Computed values

PET-OMat-S (machine-learned potential) run on Ga2SbPAs2 (space group I-4m2) finished: lowest zone-centre optic mode frequency (negative when imaginary) = 39.74 cm⁻¹